First-principles data

TaMoSe4 (P-6m2), under biaxial strain of +2.4% in the (0001) plane; rev-vdW-DF2; atomic volume 22.1 A^3/atom
PdHgPb4 (I422), +2% axial strain along [001] at fixed cross-section; WC; D(E) averaged from about 0.2 eV below to about 0.2 eV above E_F 0.415 states/eV per atom
VNb2TaO8 (Cmm2), under biaxial strain of -1.5% in the (001) plane; r²SCAN; magnetic moment 0.33 μB per atom
Mg3ZnO4 (Cmmm), +1.5% uniaxial strain along [100], other dimensions held; MACE-MPA-0 (machine-learned potential); energy relative to the unstrained structure 1.959 meV/atom; σ_uniaxial (tensile > 0) 4.218 GPa
CdZnSe2 (P3m1), uniaxial strain ε = +1.5% along [0001]; PBE+D3(BJ); hole eff. mass (directional harmonic avg.) 0.198 m_0; energy relative to the unstrained structure 1.371 meV/atom; σ_uniaxial (tensile > 0) 1.058 GPa
NaLiS2 (P-3m1); MACE-MPA-0+D3(BJ) (machine-learned potential); transverse sound velocity v_t of the polycrystalline aggregate 2.316 km/s; elastic Debye temperature θ_D 293.2 K
Li3PS2Se2 (Fmm2), uniaxial strain ε = -4.5% along [001]; GGA-PBE; hole eff. mass (directional harmonic avg.) 1.101 m_0; energy relative to the unstrained structure 1.447 meV/atom; σ_uniaxial (tensile > 0) -0.476 GPa
chalcopyrite zinc germanium phosphide; GGA-PBE; hole eff. mass (directional harmonic avg.) 0.177 m_0; G_H 48.91 GPa; E_VRH 120.3 GPa; stiffness matrix element C11 119.8 GPa; stiffness matrix element C12 50.71 GPa [lab value: hole mass 0.5 m_e (chalcopyrite)]